Computed values

| formula | symmetry | theory | ⟨q_Bader⟩(Pr) [e] | ⟨q_Bader⟩(Fe) [e] | ⟨q_Bader⟩(C) [e] |
|---|---|---|---|---|---|
| C₃Fe₁₇Pr₂ | R3̄m | r²SCAN | 1.58 | 0.06 | -1.39 |